Calculated properties

DFT (PBEsol) run on Sr2GaSe4 (space group P21/c) finished: direction-averaged hole mass mh (harmonic mean) = 1.597 m_0, arithmetic mean of the Voigt and Reuss shear moduli = 17.75 GPa, Young's modulus (Voigt–Reuss–Hill average) = 45.80 GPa, Poisson's ratio νH in the Hill approximation = 0.290, longitudinal sound velocity vl (polycrystalline) = 3.473 km s⁻¹
GLLB-SC run on ScGaN2 (space group P3m1), at 3 GPa finished: direction-averaged hole mass mh (harmonic mean) = 2.798 m_0
r²SCAN+D3(BJ) run on C12H16NiO2Se8 (space group P-1) (remark: doubtful) finished: direction-averaged hole mass mh (harmonic mean) = 2.002 m_0
SCC-DFTB+LJ (tight binding) run on C18H14O2S2 (space group P-1), external pressure of 2 GPa (remark: doubtful) finished: direction-averaged hole mass mh (harmonic mean) = 3.343 m_0
r²SCAN+D3(BJ) run on In5GaSe6 (space group Cm) finished: direction-averaged hole mass mh (harmonic mean) = 0.230 m_0
DFT-LDA run on NaAg2InCl6 (space group R3) (remark: doubtful) finished: direction-averaged hole mass mh (harmonic mean) = 2.163 m_0
r2SCAN meta-GGA run on Ca3Sc2O6 (space group I4/mmm) finished: direction-averaged hole mass mh (harmonic mean) = 1.251 m_0
r²SCAN+D3(BJ) run on C18H14N2S4 (space group P21/c), (100) in-plane biaxial strain of -1% (remark: doubtful) finished: direction-averaged hole mass mh (harmonic mean) = 4.017 m_0
MS2 run on ordered In0.4Al0.6P0.8Sb0.2 (space group Imm2) finished: direction-averaged hole mass mh (harmonic mean) = 0.374 m_0
SCAN+rVV10 run on LaInS2 (space group R-3m) finished: direction-averaged hole mass mh (harmonic mean) = 0.379 m_0
optB88-vdW run on C6H10Cl4N4Pt (space group P-1) (remark: doubtful) finished: direction-averaged hole mass mh (harmonic mean) = 5.692 m_0
r2SCAN meta-GGA run on ordered H3In0.5Ga0.5NF3 (space group Cm), under biaxial strain of +2% in the (001) plane, other dimensions fixed (remark: doubtful) finished: direction-averaged hole mass mh (harmonic mean) = 4.391 m_0
optB88-vdW run on In2AlP2As (space group Cm) finished: direction-averaged hole mass mh (harmonic mean) = 0.131 m_0
r²SCAN+rVV10 run on BaIn2B2O7 (space group Cmcm) finished: direction-averaged hole mass mh (harmonic mean) = 2.100 m_0
r2SCAN meta-GGA run on Lu2Si2Se7 (space group C2/m) finished: direction-averaged hole mass mh (harmonic mean) = 0.551 m_0
optB88-vdW run on ordered Cd0.2Zn0.8Se (space group I-4m2), constrained to the PbZn4Se5 lattice finished: direction-averaged hole mass mh (harmonic mean) = 0.184 m_0
EV93 run on GaAl2P3 (space group Cc), +2% uniaxial strain along [100], other dimensions held finished: direction-averaged hole mass mh (harmonic mean) = 0.349 m_0
DFT (PBEsol) run on YCuP2Se6 (space group P-31c) finished: direction-averaged hole mass mh (harmonic mean) = 1.419 m_0
DFT (PBEsol) run on monoclinic aluminum orthoniobate finished: direction-averaged hole mass mh (harmonic mean) = 2.817 m_0
r2SCAN meta-GGA run on Sc3IrO6 (space group R-3), +0.5% biaxial strain in the (0001) plane finished: direction-averaged hole mass mh (harmonic mean) = 2.364 m_0, total energy per atom referenced to zero strain = 0.315 meV atom⁻¹, average in-plane stress (tensile positive) = 1.056 GPa
WC run on Zn2MoO4 (space group C2/c) (remark: doubtful: the cell may not be fully relaxed) finished: direction-averaged hole mass mh (harmonic mean) = 0.313 m_0
rev-vdW-DF2 run on ordered Mo0.25W0.75S1.75Te0.25 (space group P3m1) finished: direction-averaged hole mass mh (harmonic mean) = 1.228 m_0
DFT-LDA run on iodine(III) chloride (space group P-1), external pressure of 0.5 GPa finished: direction-averaged hole mass mh (harmonic mean) = 2.114 m_0
DFT-LDA run on MgCu2SiS4 (space group Pmn21), +1.5% biaxial strain in the (100) plane, other dimensions held finished: direction-averaged hole mass mh (harmonic mean) = 0.866 m_0
rVV10 run on GeH3F2NOS (space group P-1), external pressure of 0.5 GPa (remark: doubtful) finished: direction-averaged hole mass mh (harmonic mean) = 4.426 m_0
DFT-LDA run on calcium hafnium oxide (space group R-3) (remark: doubtful) finished: direction-averaged hole mass mh (harmonic mean) = 1.991 m_0
r2SCAN meta-GGA run on AlSiO3 (space group P-31m) finished: direction-averaged hole mass mh (harmonic mean) = 0.852 m_0
r2SCAN meta-GGA run on In2SiO5 (space group Pnma) finished: direction-averaged hole mass mh (harmonic mean) = 3.639 m_0
HSE06+D3 run on WCl6 (space group R-3), at 1.5 GPa (remark: doubtful) finished: direction-averaged hole mass mh (harmonic mean) = 1.244 m_0
MS2 run on indium selenide iodide (space group P3m1) finished: direction-averaged hole mass mh (harmonic mean) = 0.609 m_0
GFN1-xTB (tight binding) run on 8H-carborundum (space group P63mc) finished: direction-averaged hole mass mh (harmonic mean) = 0.888 m_0 [measured: SiC (α, hexagonal, P63mc): hole mass 1 m_e]
DFT (PBEsol) run on Ca3WO6 (space group P21/c), +1.5% biaxial strain in the (100) plane (remark: doubtful) finished: direction-averaged hole mass mh (harmonic mean) = 4.199 m_0